First-principles data

Crystal, Symmetry, System, Functional, Remark, Result
hexagonal NNi3, -, (10-10)-plane biaxial strain: +1.2%, PET-OMAD-S (machine-learned potential), -, E_strain 2.472 meV per atom; mean biaxial stress (tension positive) 3.470 GPa
BeHgZnS3, Imm2, "+1.5% biaxial strain in the (100) plane, other dimensions held", PET-OMAD-S (machine-learned potential), -, E_strain 4.637 meV per atom; mean biaxial stress (tension positive) 2.520 GPa
GeTe2, Fdd2, (001)-plane biaxial strain: +1.5%, PBEsol, -, E_strain 1.634 meV per atom; mean biaxial stress (tension positive) 0.486 GPa
CdAs2, I4122, -0.8% uniaxial strain along [001], LDA, -, E_strain 0.331 meV per atom; applied uniaxial stress (σ > 0 for tension) -0.518 GPa
C3GeSi4, I-42m, uniaxial [001] strain of +0.8%, PET-OMAD-S (machine-learned potential), -, E_strain 0.530 meV per atom; applied uniaxial stress (σ > 0 for tension) 1.693 GPa
Al3InP2Sb2, R3m, "+1.5% equibiaxial strain in (0001), other strain components zero", r2SCAN, -, E_strain 5.572 meV per atom; mean biaxial stress (tension positive) 2.204 GPa
Al2Ca3Te6, R3, (0001)-plane biaxial strain: -1%, PET-OMAD-S (machine-learned potential), -, E_strain 0.676 meV per atom; mean biaxial stress (tension positive) -0.364 GPa
C2InKO6, R-3, "+1.6% equibiaxial strain in (0001), other strain components zero", PBEsol, -, E_strain 3.261 meV per atom; mean biaxial stress (tension positive) 2.397 GPa
zinc-blende AsGa, F-43m, "+2% equibiaxial strain in (110), other strain components zero", Tersoff (force field), -, E_strain 9.334 meV per atom; mean biaxial stress (tension positive) 3.174 GPa
AlAs4In4Sb, R3m, sheared by +0.75% between the [1-100] and [11-20] axes, PET-MAD-S 1.6+D3(BJ) (machine-learned potential), -, E_strain 0.109 meV per atom; shearing stress 0.184 GPa
Cl2Cs2I2Mg, I4/mmm, uniaxial [100] strain of -1.5%, LDA, -, E_strain 0.791 meV per atom; applied uniaxial stress (σ > 0 for tension) -0.498 GPa
C, Fd-3m, (110)-plane biaxial strain: -1.5%, PBEsol, -, E_strain 10.41 meV per atom; mean biaxial stress (tension positive) -19.93 GPa
scheelite-type BaO4W, I41/a, (001)-plane biaxial strain: +3%, r2SCAN, -, E_strain 9.468 meV per atom; mean biaxial stress (tension positive) 2.846 GPa
Au2KRbSSe, Amm2, "+1% equibiaxial strain in (001), other strain components zero", r2SCAN, -, E_strain 0.668 meV per atom; mean biaxial stress (tension positive) 0.340 GPa
Mg2OS, Cmmm, sheared by +1.8% between the [010] and [100] axes, PBEsol, -, E_strain 0.206 meV per atom; shearing stress 0.211 GPa
AsB3PSb, P3m1, (0001)-plane biaxial strain: -1.5%, r2SCAN, -, E_strain 7.369 meV per atom; mean biaxial stress (tension positive) -5.509 GPa
post-perovskite MgO3Si, -, sheared by +3.38% between the [010] and [100] axes, PBEsol, -, E_strain 2.205 meV per atom; shearing stress 2.545 GPa
L12 NiPt3, Pm-3m, sheared by +2.25% between the [110] and [001] axes, MEAM (force field), -, E_strain 1.931 meV per atom; shearing stress 1.954 GPa
MgZn2In2O6, R3m, +2% biaxial strain in the (11-20) plane, PBEsol, -, E_strain 5.614 meV per atom; mean biaxial stress (tension positive) 3.571 GPa
LaO4Ta, Cmc21, "+3% equibiaxial strain in (100), other strain components zero", r2SCAN, -, E_strain 19.67 meV per atom; mean biaxial stress (tension positive) 7.117 GPa
SnGeO4, Cmmm, +3% biaxial strain in the (001) plane, PET-OMat-S+D3(BJ) (machine-learned potential), -, E_strain 17.72 meV per atom; mean biaxial stress (tension positive) 8.048 GPa
bismuthinite (Bi2S3), Pnma, +1.5% biaxial strain in the (100) plane, MACE-MPA-0+D3(BJ) (machine-learned potential), -, E_strain 2.906 meV per atom; mean biaxial stress (tension positive) 1.245 GPa
Cs2PoBrCl5, I4mm, +3% biaxial strain in the (100) plane, r2SCAN, -, E_strain 3.950 meV per atom; mean biaxial stress (tension positive) 0.576 GPa
2H-CSi, -, uniaxial [11-20] strain of +0.5%, PBEsol+D3, -, E_strain 0.282 meV per atom; applied uniaxial stress (σ > 0 for tension) 2.362 GPa
CdZnSeTe, P3m1, -1.5% biaxial strain in the (0001) plane, PET-MAD-S 1.6 (machine-learned potential), -, E_strain 3.480 meV per atom; mean biaxial stress (tension positive) -1.321 GPa
Ga5InP3Sb3, P3m1, "-3% equibiaxial strain in (11-20), other strain components zero", r²SCAN+D3(BJ), -, E_strain 24.12 meV per atom; mean biaxial stress (tension positive) -5.314 GPa
AgAuCs2Te2, P-6m2, uniaxial [0001] strain of -0.5%, r2SCAN, -, E_strain 0.092 meV per atom; applied uniaxial stress (σ > 0 for tension) -0.158 GPa
wurtzite MgSe, -, (10-10)-plane biaxial strain: -1.2%, WC, -, E_strain 1.434 meV per atom; mean biaxial stress (tension positive) -0.721 GPa
hexagonal BN, -, sheared by +1.5% between the [1-100] and [0001] axes, rev-vdW-DF2, doubtful: the cell isn't fully relaxed, E_strain 0.035 meV per atom; shearing stress 0.086 GPa
Ag2CuMg, I4/mmm, (110)-plane biaxial strain: +2.4%, PET-OMAD-S (machine-learned potential), -, E_strain 8.526 meV per atom; mean biaxial stress (tension positive) 3.597 GPa
chalcopyrite GeMgP2, -, uniaxial [001] strain of +1.6%, r2SCAN, -, E_strain 0.811 meV per atom; applied uniaxial stress (σ > 0 for tension) 0.755 GPa
Br6Cs2HgSn, R-3, (0001)-plane biaxial strain: +3.6%, MACE-MPA-0+D3(BJ) (machine-learned potential), -, E_strain 9.646 meV per atom; mean biaxial stress (tension positive) 1.156 GPa